gas-phase abstraction Ir(EtCp)(chd) + OH → Ir(cyclo[C(CHCH3)CHCHCHCH])(chd) + H2O, chd: 1,3-cyclohexadiene
functional: transition-state theory with Eckart tunneling on r2SCAN-D4//ωB97X-D3(BJ)
remark: not checked against measurements; overstated, as the saddle lies below the reactants
log10 of the rate constant in cm³ molecule⁻¹ s⁻¹ (100 °C, high-pressure limit): -9.3
log10 of the rate constant in cm³ molecule⁻¹ s⁻¹ (200 °C, high-pressure limit): -9.3
log10 of the rate constant in cm³ molecule⁻¹ s⁻¹ (300 °C, high-pressure limit): -9.7
log10 of the rate constant in cm³ molecule⁻¹ s⁻¹ (400 °C, high-pressure limit): -10.1

gas-phase reaction of TiF4 with (CH3)2NNH2 to form Ti(CH3N(CH3)NH)F3 by proton transfer and HF elimination
functional: transition-state theory with Eckart tunneling on CCSD(T)//ωB97X-D3(BJ)
remark: the same calculation in ωB97M-V missed its lab check on rates; its basis overbinds saddles with such heavy atoms, so the barrier is probably too low
log10 of the rate constant in cm³ molecule⁻¹ s⁻¹ (100 °C, high-pressure limit): -16.6
log10 of the rate constant in cm³ molecule⁻¹ s⁻¹ (200 °C, high-pressure limit): -16.2
log10 of the rate constant in cm³ molecule⁻¹ s⁻¹ (300 °C, high-pressure limit): -15.9
log10 of the rate constant in cm³ molecule⁻¹ s⁻¹ (400 °C, high-pressure limit): -15.7

TiI4 + H2O2 → Ti(OOH)I3 + HI (gas-phase protonolysis)
functional: transition-state theory with Eckart tunneling on ωB97M-V//ωB97X-D3(BJ)
remark: this method missed its lab check on rates
log10 of the rate constant in cm³ molecule⁻¹ s⁻¹ (100 °C, high-pressure limit): -15.7
log10 of the rate constant in cm³ molecule⁻¹ s⁻¹ (200 °C, high-pressure limit): -15.4
log10 of the rate constant in cm³ molecule⁻¹ s⁻¹ (300 °C, high-pressure limit): -15.1
log10 of the rate constant in cm³ molecule⁻¹ s⁻¹ (400 °C, high-pressure limit): -14.9

gas-phase ligand exchange Pt(CH3)3Cp + AlH3 → PtH(CH3)2Cp + AlH2(CH3)
functional: transition-state theory with Eckart tunneling on PW6B95-D3(BJ)//ωB97X-D3(BJ)
remark: not checked against measurements
log10 of the rate constant in cm³ molecule⁻¹ s⁻¹ (100 °C, high-pressure limit): -19.2
log10 of the rate constant in cm³ molecule⁻¹ s⁻¹ (200 °C, high-pressure limit): -18.3
log10 of the rate constant in cm³ molecule⁻¹ s⁻¹ (300 °C, high-pressure limit): -17.6
log10 of the rate constant in cm³ molecule⁻¹ s⁻¹ (400 °C, high-pressure limit): -17.1

gas-phase ligand exchange WH2Cp2 + Al(CH3)3 → WH(CH3)Cp2 + AlH(CH3)2
functional: transition-state theory with Eckart tunneling on PW6B95-D3(BJ)//ωB97X-D3(BJ)
remark: not checked against measurements
log10 of the rate constant in cm³ molecule⁻¹ s⁻¹ (100 °C, high-pressure limit): -35.2
log10 of the rate constant in cm³ molecule⁻¹ s⁻¹ (200 °C, high-pressure limit): -31.1
log10 of the rate constant in cm³ molecule⁻¹ s⁻¹ (300 °C, high-pressure limit): -28.3
log10 of the rate constant in cm³ molecule⁻¹ s⁻¹ (400 °C, high-pressure limit): -26.4

SiH2Cl2 + H2O2 → SiHCl2OOH + H2 (gas-phase protonolysis)
functional: transition-state theory with Eckart tunneling on ωB97M-V//ωB97X-D3(BJ)
remark: this method missed its lab check on rates
log10 of the rate constant in cm³ molecule⁻¹ s⁻¹ (100 °C, high-pressure limit): -32.3
log10 of the rate constant in cm³ molecule⁻¹ s⁻¹ (200 °C, high-pressure limit): -28.6
log10 of the rate constant in cm³ molecule⁻¹ s⁻¹ (300 °C, high-pressure limit): -26.1
log10 of the rate constant in cm³ molecule⁻¹ s⁻¹ (400 °C, high-pressure limit): -24.3

the gas-phase protolysis TaBr5 + HCl → TaBr4Cl + HBr
functional: transition-state theory with Eckart tunneling on r2SCAN-D4//ωB97X-D3(BJ)
remark: the same calculation in ωB97M-V missed its lab check on rates
log10 of the rate constant in cm³ molecule⁻¹ s⁻¹ (100 °C, high-pressure limit): -14.2
log10 of the rate constant in cm³ molecule⁻¹ s⁻¹ (200 °C, high-pressure limit): -13.9
log10 of the rate constant in cm³ molecule⁻¹ s⁻¹ (300 °C, high-pressure limit): -13.8
log10 of the rate constant in cm³ molecule⁻¹ s⁻¹ (400 °C, high-pressure limit): -13.6

gas-phase oxidative addition MoCp(CO)(NO) + NH3 → MoH(NH2)Cp(CO)(NO)
functional: transition-state theory with Eckart tunneling on PBE0-D3(BJ)//ωB97X-D3(BJ) (ωB97X-V for some structures)
remark: the same calculation in ωB97M-V missed its lab check on rates; may be far slower at low pressure; the pair may be trapped as a complex
log10 of the rate constant in cm³ molecule⁻¹ s⁻¹ (100 °C, high-pressure limit): -14.0
log10 of the rate constant in cm³ molecule⁻¹ s⁻¹ (200 °C, high-pressure limit): -13.9
log10 of the rate constant in cm³ molecule⁻¹ s⁻¹ (300 °C, high-pressure limit): -13.8
log10 of the rate constant in cm³ molecule⁻¹ s⁻¹ (400 °C, high-pressure limit): -13.7

gas-phase reaction SiCl(CH3)3 + Si(O)(OSiH3)3 → SiCl(CH2)(CH3)2 + Si(OH)(OSiH3)3, second reactant: a molecular model of a non-bridging oxygen, which is an Si-O radical; surface modeled: silica
functional: transition-state theory with Eckart tunneling on r2SCAN-D4//ωB97X-D3(BJ)
remark: not checked against measurements; overstated, as the saddle lies below the reactants
log10 of the rate constant in cm³ molecule⁻¹ s⁻¹ (100 °C, high-pressure limit): -12.4
log10 of the rate constant in cm³ molecule⁻¹ s⁻¹ (200 °C, high-pressure limit): -13.3
log10 of the rate constant in cm³ molecule⁻¹ s⁻¹ (300 °C, high-pressure limit): -13.9
log10 of the rate constant in cm³ molecule⁻¹ s⁻¹ (400 °C, high-pressure limit): -14.2

the gas-phase abstraction Ni(dmap)2 + H → Ni(CH3N(CH3)CH2C(CH3)O)(dmap) + H2, dmap: 1-dimethylamino-2-propoxide
functional: transition-state theory with Eckart tunneling on ωB97M-V//ωB97X-D3(BJ)
remark: not checked against measurements
log10 of the rate constant in cm³ molecule⁻¹ s⁻¹ (100 °C, high-pressure limit): -11.2
log10 of the rate constant in cm³ molecule⁻¹ s⁻¹ (200 °C, high-pressure limit): -11.0
log10 of the rate constant in cm³ molecule⁻¹ s⁻¹ (300 °C, high-pressure limit): -10.8
log10 of the rate constant in cm³ molecule⁻¹ s⁻¹ (400 °C, high-pressure limit): -10.6

silylation channel of the gas-phase Al(CH3)3 + SiH4 reaction leading to Al(SiH3)(CH3)2 + CH4
functional: transition-state theory with Eckart tunneling on r2SCAN-D4//ωB97X-D3(BJ)
remark: not checked against measurements
log10 of the rate constant in cm³ molecule⁻¹ s⁻¹ (100 °C, high-pressure limit): -26.9
log10 of the rate constant in cm³ molecule⁻¹ s⁻¹ (200 °C, high-pressure limit): -23.9
log10 of the rate constant in cm³ molecule⁻¹ s⁻¹ (300 °C, high-pressure limit): -21.9
log10 of the rate constant in cm³ molecule⁻¹ s⁻¹ (400 °C, high-pressure limit): -20.5

exchange reaction NbF5(g) + AlH3(g) → NbHF4(g) + AlH2F(g)
functional: transition-state theory with Eckart tunneling on PBE0-D3(BJ)//ωB97X-D3(BJ)
remark: not checked against measurements; in ωB97M-V at 300 °C it's limited by collisions, so only an upper bound; overstated, as the saddle lies below the reactants
log10 of the rate constant in cm³ molecule⁻¹ s⁻¹ (100 °C, high-pressure limit): -9.4
log10 of the rate constant in cm³ molecule⁻¹ s⁻¹ (200 °C, high-pressure limit): -9.3
log10 of the rate constant in cm³ molecule⁻¹ s⁻¹ (300 °C, high-pressure limit): -9.3
log10 of the rate constant in cm³ molecule⁻¹ s⁻¹ (400 °C, high-pressure limit): -9.2

formation of CoH(SiHCl2)(CO)2(NO) from Co(CO)2(NO) and SiH2Cl2 by gas-phase oxidative addition
functional: transition-state theory with Eckart tunneling on r2SCAN-D4//ωB97X-D3(BJ)
remark: the same calculation in ωB97M-V missed its lab check on rates; in ωB97M-V at 300 °C it's limited by the product's own Gibbs energy, so only an upper bound; spin-contaminated; part of the path wasn't followed, so the barrier may be higher; overstated, as the saddle lies below the reactants; may be far slower at low pressure; the bond is only partly broken in the product
log10 of the rate constant in cm³ molecule⁻¹ s⁻¹ (100 °C, high-pressure limit): -9.5
log10 of the rate constant in cm³ molecule⁻¹ s⁻¹ (200 °C, high-pressure limit): -9.5
log10 of the rate constant in cm³ molecule⁻¹ s⁻¹ (300 °C, high-pressure limit): -9.5
log10 of the rate constant in cm³ molecule⁻¹ s⁻¹ (400 °C, high-pressure limit): -9.9

exchange reaction SiCl4(g) + AlI3(g) → SiCl3I(g) + AlClI2(g)
functional: transition-state theory with Eckart tunneling on PBE0-D3(BJ)//ωB97X-D3(BJ)
remark: not checked against measurements
log10 of the rate constant in cm³ molecule⁻¹ s⁻¹ (100 °C, high-pressure limit): -24.0
log10 of the rate constant in cm³ molecule⁻¹ s⁻¹ (200 °C, high-pressure limit): -22.1
log10 of the rate constant in cm³ molecule⁻¹ s⁻¹ (300 °C, high-pressure limit): -20.9
log10 of the rate constant in cm³ molecule⁻¹ s⁻¹ (400 °C, high-pressure limit): -20.0

gas-phase silylation Mo(CH2CHCH2)Cp(CO)2 + SiH4 → Mo(SiH3)Cp(CO)2 + CH3CHCH2
functional: transition-state theory with Eckart tunneling on PBE0-D3(BJ)//ωB97X-D3(BJ)
remark: not checked against measurements; part of the path wasn't followed, so the barrier may be higher
log10 of the rate constant in cm³ molecule⁻¹ s⁻¹ (100 °C, high-pressure limit): -27.6
log10 of the rate constant in cm³ molecule⁻¹ s⁻¹ (200 °C, high-pressure limit): -24.4
log10 of the rate constant in cm³ molecule⁻¹ s⁻¹ (300 °C, high-pressure limit): -22.4
log10 of the rate constant in cm³ molecule⁻¹ s⁻¹ (400 °C, high-pressure limit): -20.9

gas-phase insertion reaction of SiH2 with ZrF4 giving Zr(SiH2F)F3
functional: transition-state theory with Eckart tunneling on CCSD(T)//ωB97X-D3(BJ)
remark: the same calculation in ωB97M-V missed its lab check on rates; in ωB97M-V at 300 °C it's limited by collisions, so only an upper bound; overstated, as the saddle lies below the reactants; may be far slower at low pressure; its basis overbinds saddles with such heavy atoms, so the barrier is probably too low
log10 of the rate constant in cm³ molecule⁻¹ s⁻¹ (100 °C, high-pressure limit): -9.4
log10 of the rate constant in cm³ molecule⁻¹ s⁻¹ (200 °C, high-pressure limit): -9.3
log10 of the rate constant in cm³ molecule⁻¹ s⁻¹ (300 °C, high-pressure limit): -9.3
log10 of the rate constant in cm³ molecule⁻¹ s⁻¹ (400 °C, high-pressure limit): -9.2